| formula | space group | theory | hole conductivity effective mass (directional harmonic mean) [m₀] |
|---|---|---|---|
| MgAlInTe₄ | Ama2 | MGGAC | 0.542 |